DFT results

| crystal | case | functional | remark | change in apparent activation energy relative to the clean surface, both measured from the gas phase [eV] |
|---|---|---|---|---|
| the reaction SiH3CH3* → SiH2CH3* + H* on Si-terminated Mo3Si(110) precovered with 7.4 CH3 per nm² | 1.35 nm² cell | optB88-vdW//rev-vdW-DF2 | the same calculation in rev-vdW-DF2 missed its lab check on clean surfaces' barriers; the layer has a lower arrangement that the search missed; the layer rearranges into a higher form than its reference, and a lower one may exist | 1.03 |
| reaction TiCpCl3* → Ti(cyclo[CCHCHCHCH])Cl3* + H* on Al-terminated γ-TiAl(110) precovered with 6.6 H per nm² | cell cross-section 1.37 nm^2 | rev-vdW-DF2 | this method missed its lab check on clean surfaces' barriers; the layer has a lower arrangement that the search missed; counts from the reactant's rearranged layer; the top may be too high, as its layer is in a higher form than the reactant's; it binds differently on the clean surface | -0.59 |
| reaction Ru(C6H6)(chd)* + O* → Ru(cyclo[CCHCHCHCHCH])(chd)* + OH* on Ru(10-15) precovered with 5.9 O per nm² | 1.69 nm² cell, chd: 1,3-cyclohexadiene | RPBE//rev-vdW-DF2 | the layer rearranges into a higher form than its reference, and a lower one may exist; the search may have missed a lower arrangement of the layer; the clean surface's cell may differ in width | 1.80 |
| decomposition of WO2Cl2* to WO2Cl* + Cl* over silicon-terminated tetragonal WSi2(112) with preadsorbed tungsten (18.5 atoms/nm²) | cell cross-section 1.24 nm^2 | optB88-vdW//rev-vdW-DF2 | the same calculation in rev-vdW-DF2 missed its lab check on clean surfaces' barriers; the surface itself rearranges; the layer is metastable; the clean surface's value is doubtful | -5.23 |
| reaction Ti(CH3)2Cp2* → Ti(CH3)2(Cp)* + (Cp)* on Si-terminated C54-TiSi2(111) precovered with 8.8 Si per nm² | cell cross-section 1.82 nm^2 | rev-vdW-DF2 | this method missed its lab check on clean surfaces' barriers; the search may have missed a lower arrangement of the layer; it binds differently on the clean surface | 0.14 |
| formation of NO* and N* from N2O* on the Mo(110) slab with EtCp preadsorbed at a surface density of 2.3 nm⁻² | cell cross-section 1.75 nm^2 | rev-vdW-DF2 | this method missed its lab check on clean surfaces' barriers; the clean surface's cell may differ in width; the clean surface's value is doubtful | -0.21 |
| the reaction RuH2(PF3)4* + H* → RuH(PF3)4* + H2* on Al-terminated RuAl(100) precovered with 13.6 H per nm² | 1.61 nm² cell | optB88-vdW//rev-vdW-DF2 | the same calculation in rev-vdW-DF2 missed its lab check on clean surfaces' barriers; the clean surface's value is doubtful; the clean surface's cell may differ in width | -0.77 |
| reaction Cu(iPr-amd)* + H* → Cu* + HiPr-amd* on Al-terminated θ-CuAl2(001) precovered with 16.4 H per nm² | 1.83 nm² cell, HiPr-amd: N,N'-diisopropylacetamidine, iPr-amd: N,N'-diisopropylacetamidinate | r²SCAN+rVV10//rev-vdW-DF2 | the same calculation in rev-vdW-DF2 missed its lab check on clean surfaces' barriers; the barrier may be too high, as the path starts above the reactants' lowest state; the surface itself rearranges; the layer rearranges into a higher form than its reference, and a lower one may exist; may include a further rebuilding of the surface; the clean surface's value is doubtful; the barrier may be too low, as DFT didn't follow the whole path; the clean surface's cell may differ in width | 0.65 |
| reaction NiCp(NO)* → Ni(Cp)* + NO* on Al/Ni-terminated NiAl(110) precovered with 22.4 Ni per nm² | cell cross-section 0.94 nm^2 | rev-vdW-DF2 | this method missed its lab check on clean surfaces' barriers; the surface itself rearranges; the layer rearranges into a higher form than its reference, and a lower one may exist; it binds differently on the clean surface | -1.59 |
| reaction SiH3CH3* → CH3* + SiH3* on Si-terminated CoSi2(111) precovered with 5.4 CH3 per nm² | cell cross-section 1.12 nm^2 | rev-vdW-DF2 | this method missed its lab check on clean surfaces' barriers; the surface itself rearranges; it binds differently on the clean surface | 0.05 |
| reaction Ni(CH2CHCH2)(Cp)* → Ni(Cp)* + CH2CHCH2* on Ni/Si-terminated NiSi(111) precovered with 1.9 (Cp) per nm² | cell cross-section 1.54 nm^2 | rev-vdW-DF2 | this method missed its lab check on clean surfaces' barriers; the clean surface was searched harder than the layer; DFT didn't follow the whole path; the clean surface's cell may differ in width; it binds differently on the clean surface | -0.24 |
| surface reaction Al(CH3)Cl2(ads) → Al(CH3)Cl(ads) + Cl(ads) on CoAl(110) (Al/Co termination, Al precoverage 13.2 nm⁻²) | cell cross-section 0.91 nm^2 | rev-vdW-DF2 | this method missed its lab check on clean surfaces' barriers; the saddle has no imaginary mode on a rigid slab; the clean surface was searched harder than the layer; a reactant or product has no intact minimum; the clean surface's value is doubtful; further bonds break past the saddle | -0.05 |
| decomposition of MoO2Br2* to MoO2Br* + Br* over silicon-terminated tetragonal MoSi2(112) with preadsorbed chlorine (8.1 atoms/nm²) | cell cross-section 1.24 nm^2 | optB88-vdW//rev-vdW-DF2 | the same calculation in rev-vdW-DF2 missed its lab check on clean surfaces' barriers; the layer has a lower arrangement that the search missed; the barrier may be far too high, as the path may not begin at the reactant's lowest pose; the saddle has no imaginary mode on a rigid slab; the surface itself rearranges; the layer rearranges into a higher form than its reference, and a lower one may exist; may include a further rebuilding of the surface; it binds differently on the clean surface | 3.53 |
| reaction Sc(Me-amd)3* → Sc(CH3NC(CH3)NCH2)(Me-amd)2* + H* on Al/Sc-terminated Al3Sc(111) precovered with 2.0 Me-amd per nm² | 2.03 nm² cell, Me-amd: N,N'-dimethylacetamidinate | optB88-vdW//rev-vdW-DF2 | the same calculation in rev-vdW-DF2 missed its lab check on clean surfaces' barriers; the layer rearranges into a higher form than its reference, and a lower one may exist; it binds differently on the clean surface | 1.66 |
| the reaction chd* → cyclo[CH2CHCHCHCHCH]* + H* on Rh(111) precovered with 6.0 Cl per nm² | 1.01 nm² cell, chd: 1,3-cyclohexadiene | rev-vdW-DF2 | this method missed its lab check on clean surfaces' barriers; the layer rearranges into a higher form than its reference, and a lower one may exist; the clean surface's value is doubtful | 1.14 |
| the reaction AlCl3* → AlCl2* + Cl* on Al/Rh-terminated RhAl(110) precovered with 11.9 F per nm² | 1.01 nm² cell | RPBE//rev-vdW-DF2 | the surface itself rearranges; counts from the reactant's rearranged layer; may include a further rebuilding of the surface; it binds differently on the clean surface | 1.10 |
| Ru(PF3)2* → Ru(PF3)* + PF3* on Si-precovered (14.4 nm⁻²) Ru/Si-terminated CsCl-type RuSi(110) | cell cross-section 0.97 nm^2 | rev-vdW-DF2 | this method missed its lab check on clean surfaces' barriers; the barrier may be too high, as the path starts above the reactants' lowest state; the surface itself rearranges; the clean surface was searched harder than the layer; it binds differently on the clean surface; the clean surface's value is doubtful | -0.75 |
| Si2Cl6* → 2 SiCl3* on Ta-precovered, Si-terminated TaSi2(10-12) (17.7 Ta nm⁻²) | cell cross-section 1.53 nm^2 | optB88-vdW//rev-vdW-DF2 | the same calculation in rev-vdW-DF2 missed its lab check on clean surfaces' barriers; the layer has a lower arrangement that the search missed; only an estimate, as no saddle converged; a reactant or product has no intact minimum; it binds differently on the clean surface | -1.91 |
| N2* → 2 N* on Si-terminated NbSi2(10-12) at 15.6 Si nm⁻² precoverage | cell cross-section 1.53 nm^2 | r²SCAN+rVV10//rev-vdW-DF2 | the same calculation in rev-vdW-DF2 missed its lab check on clean surfaces' barriers; the layer has a lower arrangement that the search missed; the barrier may be far too high, as the path may not begin at the reactant's lowest pose; the layer is metastable; it binds differently on the clean surface | 0.29 |
| reaction SiHCl3* → SiHCl2* + Cl* on Si-terminated IrSi(011) (axes b < a < c) precovered with 7.6 Si per nm² | cell cross-section 1.57 nm^2 | RPBE//rev-vdW-DF2 | the clean surface's value is doubtful; the saddle is mainly another motion than the bond's breaking | 0.38 |
| surface reaction CH2C(CH2)NCHC(ad) → CH2C(CH2)N(ad) + CHC(ad) on Si-terminated NiSi2(111) after deposition of 15.6 Si atoms/nm² | cell cross-section 1.15 nm^2 | RPBE//rev-vdW-DF2 | the barrier may be too high, as the path starts above the reactants' lowest state; the surface itself rearranges | 0.52 |
| reaction Ir(EtCp)(cod)* → Ir(EtCp)* + cod* on Ir(111) precovered with 3.7 CO per nm² | 1.61 nm² cell, cod: 1,5-cyclooctadiene | rev-vdW-DF2 | this method missed its lab check on clean surfaces' barriers; the barrier may be too high, as the path starts above the reactants' lowest state; a lower path, on which other bonds change too, may exist; DFT didn't follow the whole path; it binds differently on the clean surface; the clean surface's value is doubtful | 0.10 |
| the reaction SiHCl3* → SiHCl2* + Cl* on Si-terminated PtSi(011) (axes b < a < c) precovered with 5.1 F per nm² | 1.58 nm² cell | r²SCAN+rVV10//rev-vdW-DF2 | the same calculation in rev-vdW-DF2 missed its lab check on clean surfaces' barriers; the clean surface's value is doubtful | 1.30 |